Calculated properties

trigonal SnSi<sub>2</sub>Ge<sub>3</sub> (P3m1, trigonal), V<sub>Ge</sub><sup>×</sup> defect (next to 4 Si), 24-atom supercell by DFT (PBE) -> avg. 1NN radial relaxation around the defect (+ outward, − inward) -0.617 angstrom, largest displacement of a host atom 2.067 angstrom
monoclinic ordered Ga<sub>0.5</sub>Al<sub>0.5</sub>As<sub>0.5</sub>P<sub>0.5</sub> (Pm, monoclinic) by GFN1-xTB (tight binding) -> V/N 22 Å^3/atom
monoclinic ordered Sn<sub>0.75</sub>Ge<sub>0.25</sub> (C2/c, monoclinic), (001) slab, slab thickness = 6.0 Å by WC (remark: doubtful) -> density of states N(E) averaged over approximately E<sub>F</sub> ± 0.2 eV 0.469 states/eV per atom
orthorhombic magnesium silicon nitride (Pna2<sub>1</sub>, orthorhombic), (010) slab, slab thickness = 6.5 Å by DFT (PBE) -> specific surface energy 1.9 J m⁻²
tetragonal LiH<sub>2</sub>N, V<sub>Li</sub><sup>×</sup> defect (4-fold site), 32-atom supercell, referenced to the pure elements by DFT-LDA (remark: doubtful: it includes the strain energy of another functional's geometry) -> E<sub>form</sub> 3.9 eV
trigonal Pt<sub>2</sub>CuAl<sub>6</sub> (P-3m1, trigonal) by DFT (PBE) -> formation energy -0.6 eV/atom
ThOs2Si2 (I4/mmm), (100) surface, 8.4 Å film by r2SCAN+SOC -> density of states N(E) averaged over approximately E<sub>F</sub> ± 0.2 eV 0.623 states/eV per atom
tetragonal ordered Ga<sub>0.25</sub>Sc<sub>0.75</sub>N (P4/mmm, tetragonal), Si<sub>N</sub> defect (next to 6 Sc), Si doping level: 12.5% by WC -> theoretical occupied-unoccupied gap 0.000 eV
orthorhombic ordered Zr<sub>0.25</sub>Ti<sub>0.75</sub>Si<sub>2</sub> (Amm2, orthorhombic), Zr<sub>Ti</sub><sup>×</sup> defect (site 1 of 2), 36-atom supercell by r2SCAN meta-GGA -> density of states N(E) averaged over approximately E<sub>F</sub> ± 0.4 eV 0.259 states/eV per atom
orthorhombic HfSn<sub>2</sub>GeO<sub>8</sub> (Immm, orthorhombic) by DFT (PBE) (remark: doubtful: it includes the strain energy of another functional's geometry) -> formation energy -2.1 eV/atom
rhombohedral ordered Ba<sub>0.5</sub>Sr<sub>0.5</sub>HfPt<sub>2</sub>Bi<sub>2</sub> (R3m, rhombohedral) by PET-MAD-S 1.6 (machine-learned potential) (remark: doubtful: the cell and its end members may not have kept one structure) -> enthalpy of mixing ΔH<sub>mix</sub> from the R3m end members SrHfPt<sub>2</sub>Bi<sub>2</sub> and BaHfPt<sub>2</sub>Bi<sub>2</sub> 0.113 meV atom⁻¹
orthorhombic ordered Sn<sub>0.25</sub>Ge<sub>0.75</sub> (Pmn2<sub>1</sub>, orthorhombic), (100) slab, slab thickness 4.2 Å, H-passivated by DFT (PBE) -> surface energy γ relative to the bulk crystal and gas-phase H<sub>2</sub> 0.350 J m⁻²